DFT results

formula & space group & case & method & result \\
\hline
monoclinic Ta7Sn3O20 & Cc & species: O2 & r²SCAN & energy cost of O2 loss 6.11 eV per molecule; mass loss as O2 in the first decomposition step 2.1 % \\
trigonal bismuth selenide & P321 & - & vdW-DF3-opt2 & energy barrier for interlayer sliding 0.84 meV Å⁻²; interlayer sliding barrier (at the harder gap if there are two) 0.86 meV Å⁻² \\
tetragonal Ir4Ni & I4/m & - & r²SCAN & theoretical VBM–CBM gap 0.00 eV \\
tetragonal NiBaC2 & I-4m2 & - & PBEsol & bulk modulus B0 64 GPa \\
CsCl-type TcTi(2 1 1) slab & - & - & r²SCAN & E_surf 2.84 J/m2 \\
orthorhombic AuPd2Er5 & Cmcm & - & r²SCAN & crystal density 10.99 g/cm³; energy above the lowest-energy combination of other phases 52 meV per atom; electronic DOS g(EF) 0.76 per eV per atom \\
tetragonal SnRh2ZrSb2(0 0 1) slab & P-4m2 & - & RPBE & RPBE ΔE_ads(*H) 0.00 eV \\
rhombohedral NbBiNa2O6 & R3 & - & r²SCAN & volume 13.6 Å³/atom \\
tetragonal Ga2CdSiP4 & I-42m & - & r²SCAN & bulk modulus B0 85 GPa \\
TiInB & P-6m2 & - & r²SCAN & formation energy from the elements -0.62 eV/atom \\
monoclinic Mo3OHI5 & C2/c & - & r²SCAN & theoretical VBM–CBM gap 1.97 eV \\
Cd2Zn2PSeSBr & P21 & - & DD-r2SCANH with spin-orbit coupling & smallest vertical gap relative to the band gap Eg, both from DD-r2SCANH 0.00 eV \\
Li2Sr2IF5 & P4/nmm & - & r²SCAN & magnetic moment per atom 0.00 μB per atom \\
orthorhombic phosphorus sesquisulfide & Pnma & - & DD-r2SCANH & theoretical VBM–CBM gap 3.88 eV \\
rhombohedral BeZnTe2(01-18) slab & R3m & - & r²SCAN & E_surf 0.35 J/m2 \\
hexagonal Rh3ZrGe2 & P63/mmc & - & r²SCAN & bulk modulus B0 202 GPa \\
tetragonal SnGa2MgAs4 & I-42m & - & G0W0 with spin-orbit coupling & theoretical VBM–CBM gap 1.20 eV \\
AuAlTe2 & I-42d & interstitial H & the study of a defect (r2SCAN, against HSE06's band edges) & ΔHf of the defect at EF = E_VBM + Eg/2 in its most favorable growth limit 1.60 eV \\
orthorhombic Pd4Zr3P3 & Pnma & H at an interstitial site & r²SCAN & single-atom hydrogen binding energy in the host -0.28 eV; ΔV on adding one H atom 3.9 Å3; difference in total cell magnetic moment (with minus without one interstitial H atom) 0.00 Bohr magnetons \\
orthorhombic Au4Cu5Si & Cmmm & - & r²SCAN & theoretical VBM–CBM gap 0.00 eV \\
Sr2Bi & P4/nmm & - & r²SCAN & formation energy from the elements -0.91 eV/atom \\
trigonal Al3Cu2Ni & P-3m1 & - & r²SCAN & bulk modulus B0 152 GPa \\
tetragonal red lead & - & - & r²SCAN & high-frequency dielectric constant ε∞ (r2SCAN) 5.26 \\
Rb2BeSiO4 & P63mc & - & r²SCAN & bulk modulus B0 99 GPa \\